Relaxed structures from a DFT study of a Si vacancy near the interface of HfO2/SiO2 on Si(001)

They can include metastable forms and reference structures, such as a clean host or a free molecule. Learned potentials proposed many of the starting structures, and made any amorphous part.

A periodic cell (H4Hf33O130Si121), relaxed in r2SCAN:
288
Lattice="10.8885 0 0 0 10.8885 0 1.0762 -0.3654 37.9438" pbc="T T T"
O 2.85 2.728 0.127
O 8.306 8.106 0.181
Si 9.452 9.26 0.249
Si 4.029 3.851 0.28
Si 1.587 1.733 0.4
Si 1.993 7.04 0.362
Si 4.092 9.381 0.398
Si 7.188 6.963 0.476
Si 7.504 1.789 0.553
Si 9.173 3.57 0.588
Si 0.23 8.138 1.53
Si 2.817 0.048 1.592
Si 5.668 2.768 1.644
Si 8.475 0.011 1.702
Si 3.015 5.458 1.713
Si 5.62 8.186 1.722
Si 0.096 2.761 1.835
Si 8.293 5.375 1.776
Si 4.263 1.363 2.966
Si 9.763 6.785 2.98
Si 1.52 9.531 2.977
Si 7.023 9.556 3.029
Si 6.921 4.093 3.147
Si 1.541 4.155 3.065
Si 4.331 6.802 3.117
Si 9.783 1.288 3.174
Si 5.62 -0.002 4.373
Si 2.917 2.731 4.357
Si 8.352 2.695 4.423
Si 0.177 5.484 4.433
Si 2.898 8.197 4.369
Si 8.391 8.156 4.362
Si 5.637 5.462 4.518
Si 0.248 10.829 4.481
Si 6.998 1.327 5.747
Si 1.526 6.867 5.745
Si 1.598 1.367 5.774
Si 4.24 4.075 5.776
Si 9.704 4.082 5.789
Si 7.044 6.825 5.804
Si 4.274 9.524 5.772
Si 9.725 9.491 5.788
Si 8.362 -0.024 7.125
Si 0.21 2.719 7.125
Si 5.651 2.694 7.068
Si 2.866 5.49 7.063
Si 2.94 0.021 7.155
Si 8.348 5.438 7.192
Si 5.647 8.158 7.156
Si 11.07 8.162 7.174
Si 4.333 1.396 8.484
Si 9.721 1.356 8.482
Si 6.921 4.038 8.503
Si 1.575 4.131 8.45
Si 4.24 6.753 8.479
Si 1.562 9.537 8.501
Si 7.016 9.522 8.517
Si 9.722 6.795 8.552
Si 3.225 3.057 9.739
Si 8.336 2.711 9.844
Si 2.949 8.175 9.846
Si 5.686 0.037 9.862
Si 11.131 0.052 9.851
Si 5.282 5.117 9.856
Si 11.117 5.44 9.881
Si 8.28 8.088 9.907
Si 1.741 1.553 11.021
Si 9.688 4.085 11.185
Si 6.796 6.625 11.193
Si 1.662 6.766 11.224
Si 4.356 9.535 11.189
Si 9.708 9.526 11.239
Si 6.977 1.415 11.286
Si 3 0.129 12.385
Si 11.119 2.684 12.398
Si 8.305 5.437 12.56
Si 3.085 5.479 12.637
Si 5.663 8.147 12.614
Si 11.139 8.16 12.587
Si 8.332 -0.019 12.696
Si 5.686 2.778 12.756
Si 1.579 4.057 13.696
Si 1.688 9.635 13.726
Si 4.303 1.323 13.95
Si 9.824 1.339 13.888
Si 9.721 6.805 13.902
Si 7.046 4.118 14.09
Si 4.251 6.929 14.076
Si 7.01 9.467 14.123
Si 2.628 2.52 15.081
Si 10.97 5.2 15.054
Si 0.567 0.194 15.163
Si 8.791 2.968 15.207
Si 3.283 8.804 15.234
Si 5.867 5.787 15.338
Si 5.127 10.396 15.25
Si 8.258 7.852 15.459
O 1.567 1.4 15.631
O 9.919 4.075 15.691
O 7.074 6.785 15.799
H 0.86 5.864 16.125
O 3.062 3.346 16.413
O 8.249 2.173 16.531
H 5.446 -0.078 16.648
O 11.19 10.256 16.56
O 5.113 5.436 16.74
O 2.485 8.683 16.692
O 8.936 8.12 16.941
Si 1.277 9.384 17.543
O 6.501 3.561 17.844
Si 7.883 2.729 18.009
Si 2.604 3.398 17.963
O 10.044 5.932 17.981
O 1.085 4.005 18.089
Si 5.334 4.649 18.124
Si 9.794 7.521 18.193
O 11.23 8.265 18.239
O 9.235 3.496 18.515
O 2.684 1.912 18.571
O 3.851 4.208 18.646
Si 10.514 4.52 18.649
O 1.956 10.284 18.701
O 7.447 1.533 18.981
O 5.977 5.56 19.298
Si 2.069 0.784 19.531
O 9.005 7.754 19.623
O 0.57 1.311 19.896
O 6.67 10.094 19.986
O 10.732 4.778 20.221
Si 7.535 0.568 20.261
O 9.133 0.281 20.439
Si 6.395 5.195 20.82
O 2.934 0.602 20.879
Si 10.393 1.057 21.059
O 7.837 4.541 21.103
Si 9.201 8.008 21.218
Hf 6.002 8.818 21.313
O 5.287 4.166 21.446
O 6.384 6.675 21.509
O 10.371 8.971 21.578
O 7.081 1.229 21.654
O 3.258 5.773 21.664
Hf 9.73 4.487 21.831
O 10.036 2.439 21.906
O 4.15 8.248 21.88
O 7.861 8.587 22.049
O 9.327 6.6 22.077
O 1.552 7.711 22.149
O 2.85 3.159 22.173
Si 3.89 4.38 22.197
O 11.045 0.298 22.338
Si 3.016 7.2 22.369
O 5.396 10.293 22.578
Hf 3.148 1.051 22.793
O 11.299 4.836 23.15
Hf 0.693 9.248 23.121
Hf 7.587 6.653 23.33
O 2.585 9.97 23.288
Hf 6.579 0.866 23.54
O 4.903 1.975 23.587
O 1.59 1.829 23.739
O 6.473 5.026 23.82
O 3.841 4.617 23.854
Hf 10.435 1.555 23.961
O 8.409 1.997 24.009
O 8.864 4.882 23.951
O 3.348 7.224 24.045
O 5.883 7.633 24.037
Hf 4.439 9.209 24.125
Hf 1.847 3.843 24.178
Hf 10.431 6.048 24.737
O 11.464 7.843 24.658
O 10.634 10.614 24.732
O 8.73 7.467 24.788
O 6.219 10.162 24.894
Hf 7.506 3.623 25.011
Hf 5.042 5.941 24.984
O 3.715 0.352 25.057
O 10.998 3.09 25.26
O 6.581 1.686 25.549
O 1.38 5.495 25.472
Hf 4.543 2.214 25.724
O 2.717 3.024 25.902
O 5.589 4.027 25.929
Hf 2.157 7.332 26.009
O 3.716 8.787 26.029
O 6.698 6.287 26.324
O 3.761 6.038 26.507
O 8.601 9.781 26.523
O 9.787 6.007 26.61
Hf 6.817 -0.233 26.758
O 1.453 0.788 26.847
Hf 8.296 7.599 26.784
Hf 10.52 10.432 26.787
O 7.995 3.77 26.905
O 1.279 9.132 26.867
Hf 3.018 10.487 26.902
O 9.921 1.465 27.03
Hf 0.936 2.727 27.158
O 4.69 0.901 27.352
O 6.492 8.828 27.557
Hf 6.506 4.926 27.89
O 9.97 7.956 28.02
O 1.945 6.917 28.069
O 7.264 1.143 28.192
O 10.386 3.924 28.202
O 2.236 3.802 28.319
Hf 8.873 2.506 28.376
O 4.901 3.677 28.448
Hf 3.376 5.482 28.49
O 8.02 6.183 28.548
Hf 9.951 5.865 28.751
O 5.22 6.398 28.847
O 2.769 9.733 28.864
O 10.617 10.345 28.871
Hf 0.831 8.523 28.975
Hf 5.593 1.889 29.203
O 0.92 1.878 29.344
O 7.294 3.479 29.401
Hf 5.758 8.339 29.386
O 5.405 10.496 29.66
O 3.723 1.518 29.894
O 11.066 6.946 30.111
Hf 2.351 2.98 30.199
O 9.274 1.891 30.271
O 2.902 5.122 30.378
O 7.373 8.211 30.365
Hf 3.601 10.374 30.519
Hf 10.894 0.5 30.582
O 9.53 4.676 30.737
O 4.397 8.481 30.887
O 0.915 9.372 30.883
O 5.844 2.512 31.236
Hf 7.922 3.254 31.391
O 1.938 0.868 31.6
O 1.048 3.699 31.65
Si 7.702 8.412 31.934
Si 10.569 4.514 31.956
O 3.495 3.389 32.069
O 7.062 4.937 32.066
Hf 11.156 7.877 32.135
O 9.164 7.85 32.195
O 9.873 0.1 32.271
O 2.386 7.222 32.255
O 7.454 9.96 32.304
Si 4.824 2.607 32.511
Hf 2.507 5.194 32.455
O 7.801 1.715 32.623
O 11.227 5.824 32.62
O 3.2 9.846 32.696
O 6.492 7.598 32.752
Si 8.4 0.253 32.915
O 4.252 1.123 32.88
O 4.714 5.952 32.936
Si 2.737 0.484 32.989
Hf 4.046 7.961 32.955
O 9.75 3.6 33.058
Si 6.364 5.945 33.084
O 5.432 3.322 33.846
O 11.183 8.726 33.926
O 1.913 0.785 34.308
O 2.427 5.203 34.416
O 8.25 0.07 34.538
O 7.173 5.837 34.496
Si 9.97 3.443 34.719
O 3.404 7.62 34.813
O 11.496 2.889 35.06
O 8.776 2.514 35.249
O 9.243 7.468 35.232
O 3.475 2.545 35.324
O 9.625 4.917 35.273
Si 1.943 1.963 35.434
Si 5.102 2.802 35.373
Si 2.429 6.456 35.435
Si 10.74 8.14 35.355
O 6.186 1.573 35.516
Si 8.47 6.062 35.462
Si 7.799 1.245 35.551
O 11.809 6.983 35.722
O 5.429 3.806 36.619
O 10.789 9.221 36.598
O 1.848 1.271 36.897
O 2.852 5.882 36.899
O 8.145 0.779 37.049
O 7.845 5.991 36.959
H 5.816 9.584 37.129
H 10.733 3.625 37.201
O 4.084 7.88 37.871

A periodic cell (H4Hf33O130Si121), relaxed in r2SCAN:
288
Lattice="10.8885 0 0 0 10.8885 0 1.0762 -0.3654 37.9438" pbc="T T T"
O 2.828 2.71 0.15
O 8.287 8.106 0.204
Si 4.003 3.837 0.3
Si 9.437 9.255 0.272
Si 1.561 1.719 0.421
Si 1.974 7.032 0.379
Si 4.072 9.376 0.434
Si 7.172 6.962 0.501
Si 7.48 1.783 0.572
Si 9.148 3.565 0.615
Si 2.791 0.037 1.628
Si 0.209 8.125 1.555
Si 8.448 0.004 1.727
Si 5.643 2.76 1.667
Si 2.981 5.443 1.736
Si 8.271 5.37 1.808
Si 5.6 8.179 1.757
Si 0.066 2.747 1.862
Si 4.233 1.364 2.995
Si 9.745 6.777 3.017
Si 1.498 9.508 3.011
Si 1.503 4.145 3.1
Si 4.309 6.778 3.136
Si 6.996 9.561 3.07
Si 9.748 1.281 3.208
Si 6.897 4.083 3.174
Si 5.588 0.014 4.416
Si 2.889 2.732 4.394
Si 8.36 8.144 4.392
Si 2.875 8.155 4.398
Si 8.315 2.689 4.469
Si 5.607 5.441 4.549
Si 0.14 5.465 4.49
Si 0.223 10.819 4.501
Si 1.565 1.363 5.798
Si 6.94 1.364 5.819
Si 4.216 4.065 5.83
Si 1.533 6.811 5.804
Si 7.016 6.803 5.835
Si 4.244 9.504 5.781
Si 9.7 9.482 5.802
Si 9.649 4.072 5.861
Si 8.331 -0.015 7.123
Si 2.906 -0.006 7.153
Si 5.584 2.722 7.195
Si 11.089 2.721 7.174
Si 2.878 5.446 7.177
Si 11.047 8.128 7.166
Si 5.628 8.153 7.165
Si 8.256 5.411 7.283
Si 4.259 1.342 8.535
Si 9.667 1.369 8.486
Si 4.241 6.796 8.549
Si 9.715 6.764 8.549
Si 1.502 9.537 8.481
Si 7.015 9.508 8.503
Si 1.602 4.054 8.564
Si 6.77 4.096 8.71
Si 5.676 -0.013 9.842
Si 11.004 -0.028 9.833
Si 2.905 8.228 9.829
Si 8.303 2.724 9.872
Si 3.041 2.75 9.945
Si 11.11 5.421 9.883
Si 8.35 8.14 9.883
Si 5.33 5.475 10.212
Si 1.573 1.347 11.028
Si 9.691 4.074 11.198
Si 1.627 6.808 11.179
Si 4.351 9.521 11.198
Si 7.02 1.309 11.25
Si 6.955 6.821 11.251
Si 9.7 9.494 11.255
Si 3.292 5.515 12.279
Si 2.959 0.063 12.391
Si 11.127 2.661 12.395
Si 8.345 5.456 12.562
Si 11.143 8.149 12.58
Si 8.343 -0.06 12.708
Si 5.717 2.586 12.694
Si 5.72 8.225 12.655
Si 1.758 4.067 13.492
Si 1.688 9.585 13.752
Si 4.287 1.244 13.944
Si 9.837 1.307 13.864
Si 9.772 6.789 13.914
Si 7.008 4.093 13.98
Si 4.293 6.896 13.985
Si 7.035 9.486 14.194
Si 11.091 5.161 14.926
Si 2.662 2.542 15.007
Si 0.592 0.196 15.148
Si 8.816 2.955 15.123
Si 3.289 8.726 15.218
Si 5.875 5.75 15.283
Si 5.107 10.348 15.282
O 1.553 1.458 15.54
O 10.003 4.035 15.517
Si 8.28 7.817 15.455
O 7.11 6.719 15.744
H 0.967 5.729 16.06
O 3.047 3.369 16.354
O 8.256 2.235 16.478
O 11.257 10.29 16.571
H 5.332 -0.072 16.681
O 5.132 5.416 16.696
O 2.499 8.62 16.687
O 8.928 8.103 16.945
Si 1.317 9.37 17.536
O 6.518 3.564 17.846
Si 2.615 3.388 17.914
O 10.085 5.935 17.945
Si 7.908 2.743 17.976
O 1.104 3.997 18.076
Si 5.345 4.65 18.095
Si 9.813 7.516 18.183
O 11.236 8.279 18.229
O 2.692 1.892 18.503
O 9.262 3.508 18.474
O 3.865 4.189 18.602
Si 10.541 4.526 18.629
O 2.015 10.258 18.696
O 7.499 1.524 18.934
O 5.968 5.571 19.274
Si 2.101 0.777 19.499
O 9.028 7.737 19.617
O 0.596 1.291 19.867
O 6.69 10.103 19.964
Si 7.558 0.578 20.233
O 10.739 4.787 20.203
O 9.153 0.283 20.43
O 2.97 0.629 20.849
Si 6.401 5.204 20.794
Si 10.421 1.057 21.037
O 7.847 4.55 21.071
Si 9.215 8.007 21.211
Hf 6.017 8.828 21.292
O 5.297 4.176 21.43
O 6.395 6.681 21.49
O 7.091 1.245 21.622
O 10.38 8.977 21.575
O 3.272 5.784 21.652
Hf 9.737 4.49 21.814
O 10.06 2.443 21.877
O 4.167 8.257 21.871
O 7.872 8.589 22.033
O 9.339 6.602 22.073
O 1.568 7.723 22.136
O 2.859 3.172 22.158
Si 3.901 4.391 22.185
O 11.074 0.306 22.319
Si 3.032 7.211 22.359
O 5.419 10.298 22.56
Hf 3.158 1.065 22.77
O 11.304 4.837 23.138
Hf 0.71 9.257 23.11
Hf 7.591 6.658 23.319
O 2.603 9.984 23.267
Hf 6.593 0.879 23.515
O 4.911 1.977 23.567
O 1.604 1.841 23.726
O 3.851 4.625 23.843
O 6.481 5.033 23.814
Hf 10.45 1.565 23.941
O 8.871 4.886 23.938
O 8.422 2.008 23.988
O 3.359 7.233 24.035
O 5.893 7.638 24.031
Hf 4.453 9.221 24.113
Hf 1.857 3.854 24.17
O 11.472 7.852 24.646
Hf 10.436 6.057 24.724
O 10.646 10.63 24.721
O 8.734 7.471 24.779
O 6.231 10.177 24.878
Hf 7.514 3.63 25.006
Hf 5.05 5.949 24.98
O 3.725 0.359 25.05
O 11.007 3.092 25.25
O 6.592 1.698 25.528
O 1.386 5.504 25.459
Hf 4.55 2.218 25.711
O 2.726 3.033 25.893
O 5.596 4.034 25.923
Hf 2.165 7.34 26.003
O 3.723 8.796 26.016
O 6.703 6.297 26.321
O 3.765 6.045 26.501
O 8.614 9.788 26.512
O 9.795 6.016 26.6
Hf 6.832 -0.222 26.744
O 1.464 0.797 26.843
Hf 8.305 7.605 26.777
Hf 10.532 10.444 26.779
O 8 3.778 26.901
O 1.287 9.14 26.861
Hf 3.029 10.494 26.898
O 9.929 1.474 27.031
Hf 0.942 2.735 27.151
O 4.698 0.913 27.344
O 6.499 8.846 27.554
Hf 6.511 4.935 27.887
O 9.977 7.961 28.017
O 1.948 6.923 28.063
O 7.266 1.154 28.182
O 10.391 3.933 28.198
O 2.242 3.809 28.314
Hf 8.878 2.514 28.376
O 4.907 3.69 28.449
Hf 3.381 5.489 28.488
O 8.027 6.189 28.543
Hf 9.958 5.874 28.747
O 5.224 6.412 28.841
O 2.778 9.739 28.861
O 10.624 10.352 28.863
Hf 0.836 8.53 28.973
Hf 5.596 1.897 29.202
O 0.92 1.886 29.344
O 7.297 3.486 29.401
Hf 5.759 8.353 29.384
O 5.407 10.512 29.662
O 3.723 1.529 29.89
O 11.07 6.954 30.11
Hf 2.35 2.99 30.198
O 9.274 1.895 30.269
O 2.9 5.132 30.374
O 7.37 8.218 30.367
Hf 3.602 10.385 30.52
Hf 10.895 0.506 30.579
O 9.532 4.68 30.741
O 4.403 8.495 30.89
O 0.916 9.379 30.881
O 5.845 2.519 31.24
Hf 7.922 3.261 31.394
O 1.936 0.876 31.601
O 1.049 3.708 31.653
Si 7.703 8.417 31.936
Si 10.57 4.521 31.962
O 3.497 3.4 32.066
O 7.063 4.94 32.08
Hf 11.157 7.888 32.141
O 9.165 7.856 32.193
O 9.875 0.104 32.271
O 2.387 7.232 32.257
O 7.456 9.965 32.308
Si 4.823 2.615 32.515
Hf 2.509 5.203 32.457
O 7.806 1.721 32.623
O 11.228 5.835 32.621
O 3.196 9.854 32.699
O 6.496 7.603 32.758
Si 8.403 0.259 32.918
O 4.246 1.132 32.882
O 4.714 5.961 32.94
Si 2.732 0.491 32.992
Hf 4.045 7.97 32.961
O 9.753 3.61 33.068
Si 6.364 5.951 33.094
O 5.421 3.326 33.857
O 11.172 8.728 33.937
O 1.905 0.789 34.311
O 2.428 5.209 34.418
O 8.252 0.077 34.542
O 7.165 5.844 34.512
Si 9.965 3.448 34.73
O 3.402 7.625 34.818
O 11.489 2.892 35.076
O 9.235 7.47 35.249
O 3.466 2.538 35.337
O 8.769 2.519 35.255
O 9.617 4.92 35.289
Si 1.933 1.959 35.447
Si 5.092 2.799 35.384
Si 2.427 6.46 35.442
Si 10.733 8.141 35.368
O 6.181 1.574 35.519
Si 8.461 6.064 35.481
Si 7.795 1.248 35.558
O 11.806 6.985 35.726
O 5.41 3.794 36.64
O 10.781 9.214 36.62
O 1.833 1.265 36.91
O 2.846 5.886 36.907
O 7.836 5.992 36.979
O 8.136 0.783 37.058
H 10.708 3.621 37.227
H 5.799 9.583 37.168
O 4.065 7.877 37.9

A periodic cell (H4Hf33O130Si121, charge +1, net moment 1 μB), relaxed in r2SCAN:
288
Lattice="10.8885 0 0 0 10.8885 0 1.0762 -0.3654 37.9438" pbc="T T T"
O 2.832 2.67 0.181
O 8.292 8.077 0.231
Si 4.008 3.802 0.286
Si 9.443 9.226 0.259
Si 1.557 1.681 0.418
Si 1.982 7 0.356
Si 4.078 9.346 0.426
Si 7.177 6.927 0.494
Si 7.487 1.759 0.551
Si 9.154 3.544 0.606
Si 0.219 8.092 1.542
Si 2.79 -0.008 1.636
Si 8.457 -0.017 1.709
Si 5.652 2.731 1.657
Si 2.999 5.415 1.716
Si 8.276 5.339 1.815
Si 5.602 8.146 1.753
Si 0.065 2.72 1.861
Si 4.236 1.335 2.973
Si 9.762 6.75 3.002
Si 1.5 9.449 3.025
Si 7.008 9.534 3.038
Si 1.531 4.115 3.067
Si 4.311 6.749 3.135
Si 9.741 1.251 3.203
Si 6.891 4.056 3.175
Si 5.589 -0.016 4.38
Si 2.897 2.695 4.38
Si 2.871 8.087 4.441
Si 8.373 8.126 4.369
Si 8.308 2.663 4.474
Si 0.19 5.439 4.455
Si 0.221 10.786 4.49
Si 5.602 5.418 4.555
Si 1.569 1.327 5.778
Si 6.919 1.307 5.802
Si 4.204 4.028 5.829
Si 9.711 4.058 5.789
Si 7.029 6.795 5.801
Si 9.709 9.447 5.792
Si 4.268 9.48 5.75
Si 1.546 6.706 5.878
Si 8.314 -0.056 7.106
Si 2.908 -0.036 7.147
Si 5.618 8.135 7.144
Si 5.569 2.704 7.196
Si 11.066 2.664 7.151
Si 8.367 5.418 7.17
Si 11.071 8.111 7.168
Si 2.867 5.273 7.309
Si 4.279 1.264 8.516
Si 9.653 1.32 8.451
Si 6.971 4.069 8.511
Si 4.255 6.763 8.513
Si 9.731 6.771 8.533
Si 1.536 9.499 8.491
Si 6.995 9.499 8.488
Si 1.506 3.821 8.729
Si 11.095 0.054 9.791
Si 8.342 2.713 9.845
Si 5.694 0.018 9.898
Si 11.095 5.416 9.922
Si 5.667 5.477 9.873
Si 2.938 8.183 9.853
Si 8.393 8.197 9.902
Si 1.692 1.699 10.64
Si 9.645 4.121 11.205
Si 1.583 6.834 11.218
Si 6.997 6.862 11.238
Si 4.329 9.56 11.194
Si 9.745 9.6 11.242
Si 7.031 1.384 11.283
Si 4.402 4.211 11.351
Si 2.971 0.301 12.207
Si 11.152 2.719 12.301
Si 8.342 5.514 12.611
Si 2.98 5.571 12.621
Si 5.68 8.236 12.645
Si 11.133 8.236 12.559
Si 8.358 0.006 12.677
Si 5.715 2.778 12.664
Si 1.692 9.77 13.602
Si 1.536 4.086 13.675
Si 9.845 1.405 13.826
Si 4.265 1.39 13.865
Si 9.757 6.888 13.934
Si 7.024 4.172 14.053
Si 4.249 6.989 14.053
Si 7.02 9.549 14.148
Si 0.563 0.253 15.109
Si 2.626 2.577 15.051
Si 10.963 5.237 15.059
Si 3.277 8.893 15.129
Si 8.772 3.014 15.167
Si 5.097 10.497 15.181
Si 5.841 5.822 15.325
Si 8.247 7.903 15.468
O 1.581 1.439 15.586
O 9.873 4.138 15.656
O 7.062 6.821 15.736
H 0.899 5.838 16.129
O 3.062 3.389 16.383
O 8.246 2.191 16.474
O 11.162 10.293 16.48
H 5.333 0.084 16.574
O 2.452 8.755 16.562
O 5.117 5.466 16.731
O 8.902 8.143 16.951
Si 1.26 9.428 17.467
O 6.493 3.558 17.788
Si 2.599 3.423 17.942
Si 7.882 2.733 17.97
O 10.051 5.954 17.953
O 1.079 4.027 18.055
Si 5.342 4.654 18.108
Si 9.799 7.541 18.182
O 11.232 8.292 18.158
O 2.674 1.932 18.531
O 9.23 3.516 18.457
O 3.853 4.223 18.619
Si 10.508 4.537 18.63
O 1.951 10.318 18.62
O 7.461 1.533 18.941
O 6.001 5.548 19.278
Si 2.065 0.797 19.494
O 9.03 7.769 19.613
O 0.564 1.311 19.863
O 6.671 10.099 19.962
Si 7.535 0.575 20.237
O 10.72 4.781 20.198
O 9.132 0.288 20.42
O 2.932 0.601 20.834
Si 6.404 5.192 20.811
Si 10.397 1.058 21.04
O 7.843 4.532 21.087
Si 9.206 8.013 21.216
Hf 6.004 8.823 21.298
O 5.288 4.168 21.426
O 6.394 6.674 21.49
O 7.072 1.241 21.624
O 3.259 5.772 21.647
O 10.376 8.977 21.573
Hf 9.732 4.487 21.826
O 10.043 2.442 21.884
O 4.156 8.243 21.858
O 7.863 8.593 22.035
O 2.854 3.156 22.144
O 9.327 6.601 22.062
O 1.557 7.714 22.134
Si 3.891 4.379 22.18
O 11.058 0.302 22.315
Si 3.021 7.2 22.355
O 5.399 10.293 22.56
Hf 3.148 1.051 22.759
O 11.304 4.834 23.137
Hf 0.703 9.249 23.112
Hf 7.586 6.654 23.322
O 2.595 9.975 23.263
Hf 6.582 0.868 23.518
O 4.897 1.964 23.568
O 1.6 1.828 23.721
O 3.843 4.612 23.837
O 6.477 5.024 23.809
Hf 10.442 1.553 23.944
O 8.868 4.878 23.934
O 8.414 1.994 23.989
O 3.352 7.223 24.03
O 5.885 7.63 24.027
Hf 4.442 9.212 24.117
Hf 1.852 3.842 24.169
O 11.469 7.84 24.646
Hf 10.433 6.045 24.728
O 10.644 10.616 24.718
O 8.733 7.461 24.78
O 6.225 10.162 24.875
Hf 7.507 3.618 25.003
Hf 5.043 5.936 24.974
O 3.718 0.341 25.052
O 11.001 3.082 25.246
O 6.582 1.685 25.527
O 1.381 5.49 25.462
Hf 4.541 2.205 25.71
O 2.718 3.021 25.891
O 5.589 4.021 25.916
Hf 2.16 7.326 26.001
O 3.718 8.781 26.018
O 6.698 6.28 26.316
O 3.761 6.031 26.498
O 8.609 9.772 26.509
O 9.788 5.998 26.601
Hf 6.827 -0.241 26.742
O 1.458 0.783 26.843
Hf 8.298 7.59 26.777
Hf 10.527 10.43 26.775
O 7.993 3.76 26.899
O 1.28 9.124 26.86
Hf 3.023 10.48 26.898
O 9.923 1.46 27.024
Hf 0.934 2.721 27.146
O 4.69 0.899 27.345
O 6.498 8.825 27.552
Hf 6.504 4.918 27.881
O 9.969 7.941 28.019
O 1.941 6.905 28.061
O 7.261 1.134 28.179
O 10.384 3.915 28.199
O 2.234 3.79 28.313
Hf 8.871 2.496 28.37
O 4.899 3.669 28.442
Hf 3.373 5.472 28.482
O 8.018 6.169 28.542
Hf 9.949 5.855 28.744
O 5.217 6.392 28.838
O 2.77 9.718 28.861
O 10.618 10.334 28.86
Hf 0.829 8.511 28.968
Hf 5.589 1.878 29.192
O 0.914 1.867 29.345
O 7.288 3.465 29.399
Hf 5.758 8.331 29.379
O 5.4 10.485 29.655
O 3.719 1.506 29.893
O 11.062 6.935 30.112
Hf 2.347 2.968 30.191
O 9.264 1.872 30.267
O 2.898 5.113 30.372
O 7.367 8.193 30.367
Hf 3.598 10.361 30.515
Hf 10.888 0.486 30.574
O 9.524 4.654 30.747
O 4.402 8.471 30.892
O 0.911 9.358 30.878
O 5.842 2.49 31.239
Hf 7.916 3.234 31.386
O 1.931 0.853 31.602
O 1.048 3.687 31.65
Si 7.697 8.396 31.935
Si 10.567 4.497 31.961
O 3.495 3.378 32.063
O 7.062 4.912 32.086
Hf 11.15 7.862 32.126
O 9.159 7.838 32.202
O 9.872 0.08 32.269
O 2.382 7.209 32.255
O 7.447 9.945 32.306
Hf 2.504 5.18 32.444
Si 4.817 2.59 32.508
O 7.804 1.703 32.635
O 11.223 5.811 32.622
O 3.194 9.83 32.7
O 6.493 7.58 32.761
Si 8.399 0.236 32.911
O 4.239 1.112 32.892
O 4.711 5.936 32.942
Hf 4.043 7.947 32.95
Si 2.727 0.466 32.989
O 9.761 3.58 33.074
Si 6.36 5.928 33.092
O 5.415 3.3 33.855
O 11.178 8.696 33.936
O 1.902 0.761 34.314
O 2.419 5.177 34.413
O 8.255 0.047 34.539
O 7.161 5.82 34.516
Si 9.967 3.42 34.728
O 3.4 7.599 34.818
O 11.487 2.863 35.096
O 8.774 2.491 35.27
O 9.617 4.89 35.297
O 9.237 7.441 35.263
Si 1.931 1.929 35.445
O 3.465 2.506 35.357
Si 5.09 2.765 35.372
Si 2.426 6.431 35.426
Si 10.737 8.107 35.359
Si 7.796 1.22 35.545
O 6.182 1.544 35.521
Si 8.462 6.034 35.473
O 11.81 6.959 35.744
O 5.409 3.756 36.638
O 10.779 9.185 36.617
O 1.833 1.231 36.915
O 2.851 5.851 36.897
O 7.841 5.959 36.982
O 8.13 0.751 37.053
H 10.728 3.627 37.234
H 5.811 9.565 37.172
O 4.072 7.848 37.896
